WC gives CsKRuI6 (space group F-43m) (1 + 1 superlattice) a density of states within about 0.4 eV of the Fermi level of 0.835 states/eV per atom, a spin polarisation near the Fermi level of -39.56 % and a largest spin moment on one atom of 1.157 μB.

DFT (LDA) gives B8 aluminum phosphide a density of states within about 0.4 eV of the Fermi level of 0.200 states/eV per atom, a shear modulus (Hill average) of 51.16 GPa, a Young's modulus (Hill average) of 133.4 GPa, an elastic constant C11 of 182.3 GPa, an elastic constant C12 of 74.04 GPa and an elastic constant C13 of 77.68 GPa.

SCAN gives kotulskite (palladium monotelluride) (space group P6_3/mmc, #194) a density of states within about 0.4 eV of the Fermi level of 0.489 states/eV per atom.

MS-B86bl predicts that tetragonal Fe3Co2Ir2Cu (space group P4mm, #99) (1/1 superlattice) has a density of states within about 0.4 eV of the Fermi level of 0.725 states/eV per atom, a spin polarisation near the Fermi level of 5.15 % and a largest spin moment on one atom of 2.970 μB.